Task: estimate the r2SCAN result for Y2Sc2AlN5 (Cm).
Answer: theoretical max. energy gap near EF 0.836 eV and theoretical ε(lowest unoccupied) − ε(highest occupied) 0.836 eV

Task: estimate the PBE result for the (100) surface plane of MnNbO4 (I-4m2) (5.9 Å thick).
Answer: γ_surf 0.52 J/m2